As2 Cu3 K3 (space group R-3m), positive charge carriers (holes)
functional: r²SCAN + spin-orbit coupling
remark: The undoped crystal's own electrons and holes change the coefficient by 10 μV/K or more up to 10¹⁸ per cm³ at 900 K, and the second set's often at heavier doping and lower temperature too. Those values hang on the gap, and on giving electrons and holes the same relaxation time. r2SCAN usually makes a gap too narrow. HSE06 gives these bands a gap of 2.04 eV
S (600 K, doping 1e+18 cm⁻³): 730 μV/K
S (600 K, doping 1e+19 cm⁻³): 532 μV/K
S (600 K, doping 1e+20 cm⁻³): 340 μV/K
S (600 K, doping 1e+21 cm⁻³): 170 μV/K

Be1 S2 Zn1 (space group Cm), positive charge carriers (holes)
functional: HSE06 + spin-orbit coupling
S (600 K, doping 1e+18 cm⁻³): 601 μV/K
S (600 K, doping 1e+19 cm⁻³): 404 μV/K
S (600 K, doping 1e+20 cm⁻³): 224 μV/K
S (600 K, doping 1e+21 cm⁻³): 110 μV/K

fluorite cadmium(II) fluoride, positive charge carriers (holes)
functional: HSE06 + spin-orbit coupling
S (600 K, doping 1e+18 cm⁻³): 870 μV/K
S (600 K, doping 1e+19 cm⁻³): 672 μV/K
S (600 K, doping 1e+20 cm⁻³): 474 μV/K
S (600 K, doping 1e+21 cm⁻³): 277 μV/K

WMoS4 (space group Amm2), holes
functional: r²SCAN + spin-orbit coupling
remark: The undoped crystal's own electrons and holes change the coefficient by 10 μV/K or more up to 10¹⁸ per cm³ at 900 K, and the second set's often at heavier doping and lower temperature too. Those values hang on the gap, and on giving electrons and holes the same relaxation time. r2SCAN usually makes a gap too narrow. HSE06 gives these bands a gap of 1.49 eV
S (600 K, doping 1e+18 cm⁻³): 549 μV/K
S (600 K, doping 1e+19 cm⁻³): 352 μV/K
S (600 K, doping 1e+20 cm⁻³): 168 μV/K
S (600 K, doping 1e+21 cm⁻³): 56 μV/K

NbPtGa (space group F-43m), holes
functional: HSE06 + spin-orbit coupling
S (600 K, doping 1e+18 cm⁻³): 587 μV/K
S (600 K, doping 1e+19 cm⁻³): 394 μV/K
S (600 K, doping 1e+20 cm⁻³): 228 μV/K
S (600 K, doping 1e+21 cm⁻³): 100 μV/K

B2 C2 Ca1 (space group I4/mcm), positive charge carriers (holes)
functional: r²SCAN + spin-orbit coupling
remark: The undoped crystal's own electrons and holes change the coefficient by 10 μV/K or more up to 10¹⁸ per cm³ at 600 K and up to 10¹⁹ at 900 K, and the second set's often at heavier doping and lower temperature too. Those values hang on the gap, and on giving electrons and holes the same relaxation time. r2SCAN usually makes a gap too narrow. HSE06 gives these bands a gap of 0.98 eV
S (600 K, doping 1e+18 cm⁻³): 623 μV/K
S (600 K, doping 1e+19 cm⁻³): 478 μV/K
S (600 K, doping 1e+20 cm⁻³): 286 μV/K
S (600 K, doping 1e+21 cm⁻³): 133 μV/K

Nb2O3 (space group R-3), electrons
functional: r²SCAN + spin-orbit coupling
remark: The undoped crystal's own electrons and holes change the coefficient by 10 μV/K or more up to 10¹⁹ per cm³ at 300 K, up to 10²¹ at 600 K and up to 10²¹ at 900 K, and the second set's often at heavier doping and lower temperature too. Those values, of which some even have their sign reversed, hang on the gap, and on giving electrons and holes the same relaxation time. r2SCAN usually makes a gap too narrow. HSE06 gives these bands a gap of 0.49 eV; The electrons are so heavy that they may hop rather than move in bands, which the calculation assumes
S (600 K, doping 1e+18 cm⁻³): 179 μV/K
S (600 K, doping 1e+19 cm⁻³): 171 μV/K
S (600 K, doping 1e+20 cm⁻³): 11 μV/K
S (600 K, doping 1e+21 cm⁻³): -216 μV/K

Li5NbO5 (space group C2/c), holes
functional: r²SCAN + spin-orbit coupling
S (600 K, doping 1e+18 cm⁻³): 829 μV/K
S (600 K, doping 1e+19 cm⁻³): 630 μV/K
S (600 K, doping 1e+20 cm⁻³): 432 μV/K
S (600 K, doping 1e+21 cm⁻³): 234 μV/K

Ag2BO2F (space group Cmcm), electrons
functional: r²SCAN + spin-orbit coupling
S (600 K, doping 1e+18 cm⁻³): -557 μV/K
S (600 K, doping 1e+19 cm⁻³): -360 μV/K
S (600 K, doping 1e+20 cm⁻³): -174 μV/K
S (600 K, doping 1e+21 cm⁻³): -50 μV/K

Al2 As4 Ba2 Sr1 (space group C2/m), n-type conduction
functional: r²SCAN + spin-orbit coupling
remark: The undoped crystal's own electrons and holes change the coefficient by 10 μV/K or more up to 10¹⁸ per cm³ at 600 K and up to 10¹⁹ at 900 K, and the second set's often at heavier doping and lower temperature too. Those values hang on the gap, and on giving electrons and holes the same relaxation time. r2SCAN usually makes a gap too narrow. HSE06 gives these bands a gap of 0.76 eV
S (600 K, doping 1e+18 cm⁻³): -438 μV/K
S (600 K, doping 1e+19 cm⁻³): -303 μV/K
S (600 K, doping 1e+20 cm⁻³): -136 μV/K

β-magnesium silver antimonide, positive charge carriers (holes)
functional: HSE06 + spin-orbit coupling
S (600 K, doping 1e+18 cm⁻³): 12 μV/K
S (600 K, doping 1e+19 cm⁻³): 12 μV/K
S (600 K, doping 1e+20 cm⁻³): 13 μV/K
S (600 K, doping 1e+21 cm⁻³): 18 μV/K

Rb2 Se2 Te1 (space group Cmc2_1), n-type conduction
functional: r²SCAN + spin-orbit coupling
remark: The undoped crystal's own electrons and holes change the coefficient by 10 μV/K or more up to 10¹⁸ per cm³ at 900 K, and the second set's often at heavier doping and lower temperature too. Those values hang on the gap, and on giving electrons and holes the same relaxation time. r2SCAN usually makes a gap too narrow. HSE06 gives these bands a gap of 1.41 eV
S (600 K, doping 1e+18 cm⁻³): -589 μV/K
S (600 K, doping 1e+19 cm⁻³): -391 μV/K
S (600 K, doping 1e+20 cm⁻³): -196 μV/K
S (600 K, doping 1e+21 cm⁻³): -53 μV/K

Ge1 O5 Pt1 Sr1 (space group C2/c), n-type conduction
functional: r²SCAN + spin-orbit coupling
remark: The undoped crystal's own electrons and holes change the coefficient by 10 μV/K or more up to 10¹⁸ per cm³ at 600 K and up to 10¹⁹ at 900 K, and the second set's often at heavier doping and lower temperature too. Those values hang on the gap, and on giving electrons and holes the same relaxation time. r2SCAN usually makes a gap too narrow. HSE06 gives these bands a gap of 1.90 eV
S (600 K, doping 1e+18 cm⁻³): -372 μV/K
S (600 K, doping 1e+19 cm⁻³): -395 μV/K
S (600 K, doping 1e+20 cm⁻³): -211 μV/K
S (600 K, doping 1e+21 cm⁻³): -73 μV/K

As1 F1 O4 Sn1 (space group Pnma), positive charge carriers (holes)
functional: r²SCAN + spin-orbit coupling
S (600 K, doping 1e+18 cm⁻³): 779 μV/K
S (600 K, doping 1e+19 cm⁻³): 581 μV/K
S (600 K, doping 1e+20 cm⁻³): 383 μV/K
S (600 K, doping 1e+21 cm⁻³): 189 μV/K

As1 Mg2 N3 (space group Cmc2_1), n-type conduction
functional: r²SCAN + spin-orbit coupling
S (600 K, doping 1e+18 cm⁻³): -427 μV/K
S (600 K, doping 1e+19 cm⁻³): -235 μV/K
S (600 K, doping 1e+20 cm⁻³): -82 μV/K

anti-K2NiF4-type K4OBr2, positive charge carriers (holes)
functional: HSE06 + spin-orbit coupling
S (600 K, doping 1e+18 cm⁻³): 775 μV/K
S (600 K, doping 1e+19 cm⁻³): 576 μV/K
S (600 K, doping 1e+20 cm⁻³): 378 μV/K
S (600 K, doping 1e+21 cm⁻³): 180 μV/K

NiAs-type MgTe (space group P63/mmc), holes
functional: HSE06 + spin-orbit coupling
S (600 K, doping 1e+18 cm⁻³): 578 μV/K
S (600 K, doping 1e+19 cm⁻³): 382 μV/K
S (600 K, doping 1e+20 cm⁻³): 201 μV/K
S (600 K, doping 1e+21 cm⁻³): 75 μV/K

3R β-copper thiocyanate, n-type conduction
functional: HSE06 + spin-orbit coupling
S (600 K, doping 1e+18 cm⁻³): -778 μV/K
S (600 K, doping 1e+19 cm⁻³): -579 μV/K
S (600 K, doping 1e+20 cm⁻³): -381 μV/K
S (600 K, doping 1e+21 cm⁻³): -189 μV/K

Ca1 K1 O9 P3 (space group P-6c2), n-type conduction
functional: r²SCAN + spin-orbit coupling
S (600 K, doping 1e+18 cm⁻³): -504 μV/K
S (600 K, doping 1e+19 cm⁻³): -308 μV/K
S (600 K, doping 1e+20 cm⁻³): -134 μV/K

Al2 Ba3 P4 (space group Pnma), positive charge carriers (holes)
functional: HSE06 + spin-orbit coupling
S (600 K, doping 1e+18 cm⁻³): 674 μV/K
S (600 K, doping 1e+19 cm⁻³): 476 μV/K
S (600 K, doping 1e+20 cm⁻³): 280 μV/K
S (600 K, doping 1e+21 cm⁻³): 98 μV/K

Ca1 Ga1 Ge1 (space group P6_3/mmc), positive charge carriers (holes)
functional: r²SCAN + spin-orbit coupling
remark: The undoped crystal's own electrons and holes change the coefficient by 10 μV/K or more up to 10²¹ per cm³ at 300 K, up to 10²¹ at 600 K and up to 10²¹ at 900 K, and the second set's often at heavier doping and lower temperature too. Those values, of which some even have their sign reversed, hang on the overlap, and on giving electrons and holes the same relaxation time. r2SCAN can close a real gap. HSE06 gives these bands no gap
S (600 K, doping 1e+18 cm⁻³): -34 μV/K
S (600 K, doping 1e+19 cm⁻³): -34 μV/K
S (600 K, doping 1e+20 cm⁻³): -33 μV/K
S (600 K, doping 1e+21 cm⁻³): -23 μV/K

La3 O6 Sc1 (space group R-3), positive charge carriers (holes)
functional: HSE06 + spin-orbit coupling
remark: The holes are so heavy that they may hop rather than move in bands, which the calculation assumes
S (600 K, doping 1e+18 cm⁻³): 825 μV/K
S (600 K, doping 1e+19 cm⁻³): 627 μV/K
S (600 K, doping 1e+20 cm⁻³): 429 μV/K
S (600 K, doping 1e+21 cm⁻³): 231 μV/K

Fe1 Pt1 Sb2 Zr2 (space group I-42d), n-type conduction
functional: r²SCAN + spin-orbit coupling
remark: The undoped crystal's own electrons and holes change the coefficient by 10 μV/K or more up to 10¹⁸ per cm³ at 900 K, and the second set's often at heavier doping and lower temperature too. Those values hang on the gap, and on giving electrons and holes the same relaxation time. HSE06 gives these bands a gap of 1.54 eV
S (600 K, doping 1e+18 cm⁻³): -775 μV/K
S (600 K, doping 1e+19 cm⁻³): -577 μV/K
S (600 K, doping 1e+20 cm⁻³): -380 μV/K
S (600 K, doping 1e+21 cm⁻³): -194 μV/K

Al2 Ba3 S6 (space group C2/c), positive charge carriers (holes)
functional: HSE06 + spin-orbit coupling
S (600 K, doping 1e+18 cm⁻³): 660 μV/K
S (600 K, doping 1e+19 cm⁻³): 462 μV/K
S (600 K, doping 1e+20 cm⁻³): 268 μV/K
S (600 K, doping 1e+21 cm⁻³): 98 μV/K

In4 O12 Sn3 (space group P1), n-type conduction
functional: HSE06 + spin-orbit coupling
S (600 K, doping 1e+18 cm⁻³): -386 μV/K
S (600 K, doping 1e+19 cm⁻³): -197 μV/K
S (600 K, doping 1e+20 cm⁻³): -62 μV/K

Ag2 Sn1 Te4 Zn1 (space group I-4), positive charge carriers (holes)
functional: HSE06 + spin-orbit coupling
S (600 K, doping 1e+18 cm⁻³): 528 μV/K
S (600 K, doping 1e+19 cm⁻³): 335 μV/K
S (600 K, doping 1e+20 cm⁻³): 163 μV/K
S (600 K, doping 1e+21 cm⁻³): 57 μV/K

TbN (space group Fm-3m), electrons
functional: HSE06
S (600 K, doping 1e+18 cm⁻³): -513 μV/K
S (600 K, doping 1e+19 cm⁻³): -318 μV/K
S (600 K, doping 1e+20 cm⁻³): -140 μV/K

double perovskite tricalcium tungstate, n-type conduction
functional: r²SCAN + spin-orbit coupling
S (600 K, doping 1e+18 cm⁻³): -696 μV/K
S (600 K, doping 1e+19 cm⁻³): -498 μV/K
S (600 K, doping 1e+20 cm⁻³): -307 μV/K
S (600 K, doping 1e+21 cm⁻³): -148 μV/K

Ag2 Te3 Zr1 (space group C2/m), n-type conduction
functional: HSE06 + spin-orbit coupling
S (600 K, doping 1e+18 cm⁻³): -626 μV/K
S (600 K, doping 1e+19 cm⁻³): -436 μV/K
S (600 K, doping 1e+20 cm⁻³): -237 μV/K
S (600 K, doping 1e+21 cm⁻³): -49 μV/K

Ba1 Ga2 Se4 (space group Cccm), n-type conduction
functional: r²SCAN + spin-orbit coupling
S (600 K, doping 1e+18 cm⁻³): -458 μV/K
S (600 K, doping 1e+19 cm⁻³): -264 μV/K
S (600 K, doping 1e+20 cm⁻³): -102 μV/K

Cu2 Mo1 Se4 (space group I-42m), n-type conduction
functional: r²SCAN + spin-orbit coupling
remark: The undoped crystal's own electrons and holes change the coefficient by 10 μV/K or more up to 10¹⁹ per cm³ at 900 K, and the second set's often at heavier doping and lower temperature too. Those values hang on the gap, and on giving electrons and holes the same relaxation time. r2SCAN usually makes a gap too narrow. HSE06 gives these bands a gap of 1.51 eV
S (600 K, doping 1e+18 cm⁻³): -736 μV/K
S (600 K, doping 1e+19 cm⁻³): -539 μV/K
S (600 K, doping 1e+20 cm⁻³): -343 μV/K
S (600 K, doping 1e+21 cm⁻³): -163 μV/K

ZnZr(SO4)3 (space group R3c), electrons
functional: r²SCAN + spin-orbit coupling
remark: The electrons are so heavy that they may hop rather than move in bands, which the calculation assumes
S (600 K, doping 1e+18 cm⁻³): -753 μV/K
S (600 K, doping 1e+19 cm⁻³): -555 μV/K
S (600 K, doping 1e+20 cm⁻³): -356 μV/K
S (600 K, doping 1e+21 cm⁻³): -153 μV/K